Simulation summary

## Ga27As25N2 (No. 160)
r2SCAN results
average Ga Bader charge: 0.82 e
average As Bader charge: -0.77 e
average N Bader charge: -1.49 e

## ScHfCu2Ge2 (P3m1)
r2SCAN results
average Sc Bader charge: 1.52 e
average Hf Bader charge: 1.50 e
average Cu Bader charge: -0.49 e
average Ge Bader charge: -1.02 e

## AmNbO4 (No. 13)
r2SCAN results
average Am Bader charge: 2.19 e
average Nb Bader charge: 2.80 e
average O Bader charge: -1.25 e

## NaGaO2 (R-3m)
r2SCAN results
average Na Bader charge: 0.86 e
average Ga Bader charge: 1.95 e
average O Bader charge: -1.40 e

## SrPd2Ge (No. 59)
r2SCAN results
average Sr Bader charge: 1.42 e
average Pd Bader charge: -0.67 e
average Ge Bader charge: -0.08 e

## Ba2Pd3In5 (No. 72)
r2SCAN results
average Ba Bader charge: 1.28 e
average Pd Bader charge: -0.92 e
average In Bader charge: 0.04 e

## Sr2Pt4As3 (No. 119)
r2SCAN results
average Sr Bader charge: 1.45 e
average Pt Bader charge: -0.63 e
average As Bader charge: -0.13 e

## Cr(SO4)2 (No. 12)
r2SCAN+U+rVV10 results
average Cr Bader charge: 2.06 e
average S Bader charge: 4.02 e
average O Bader charge: -1.26 e

## Pu2Ru2CP2 (No. 12)
r2SCAN results
average Pu Bader charge: 1.44 e
average Ru Bader charge: -0.05 e
average C Bader charge: -1.13 e
average P Bader charge: -0.82 e

## SrNi2Zn (R3m)
r2SCAN results
average Sr Bader charge: 1.34 e
average Ni Bader charge: -0.56 e
average Zn Bader charge: -0.22 e

## CaIn (No. 221)
r2SCAN results
average Ca Bader charge: 1.31 e
average In Bader charge: -1.31 e

## NaLiThS3 (No. 11)
r2SCAN results
average Na Bader charge: 0.86 e
average Li Bader charge: 0.91 e
average Th Bader charge: 2.36 e
average S Bader charge: -1.38 e

## HfZr4Ag (No. 123)
r2SCAN results
average Hf Bader charge: -0.39 e
average Zr Bader charge: 0.39 e
average Ag Bader charge: -1.16 e

## Cs (Cmcm)
r2SCAN results
average Cs Bader charge: 0.00 e

## La8PTe4S3 (No. 166)
r2SCAN+rVV10 results
average La Bader charge: 1.53 e
average P Bader charge: -1.97 e
average Te Bader charge: -1.35 e
average S Bader charge: -1.62 e

## ScHfPt4Ga2 (No. 187)
r2SCAN results
average Sc Bader charge: 1.73 e
average Hf Bader charge: 1.97 e
average Pt Bader charge: -1.24 e
average Ga Bader charge: 0.63 e

## KAlP2S6 (Fdd2)
r2SCAN+rVV10 results
average K Bader charge: 0.83 e
average Al Bader charge: 2.36 e
average P Bader charge: 1.28 e
average S Bader charge: -0.96 e

## SrAuIn6 (No. 123)
r2SCAN results
average Sr Bader charge: 1.41 e
average Au Bader charge: -1.07 e
average In Bader charge: -0.06 e

## Sr6P2ON (C2/m)
r2SCAN+rVV10 results
average Sr Bader charge: 1.33 e
average P Bader charge: -2.20 e
average O Bader charge: -1.55 e
average N Bader charge: -2.01 e

## KCr(SeO4)2 (No. 12)
r2SCAN results
average K Bader charge: 0.91 e
average Cr Bader charge: 1.97 e
average Se Bader charge: 2.99 e
average O Bader charge: -1.11 e

## CuAuSn3 (No. 2)
r2SCAN results
average Cu Bader charge: -0.29 e
average Au Bader charge: -0.76 e
average Sn Bader charge: 0.35 e

## Li2EuGeSeS3 (No. 8)
r2SCAN results
average Li Bader charge: 0.89 e
average Eu Bader charge: 1.53 e
average Ge Bader charge: 1.35 e
average Se Bader charge: -1.09 e
average S Bader charge: -1.19 e

## Ca4RuIr2 (C2/m)
r2SCAN results
average Ca Bader charge: 1.28 e
average Ru Bader charge: -1.45 e
average Ir Bader charge: -1.84 e

## Lu (R-3m)
r2SCAN results
average Lu Bader charge: 0.01 e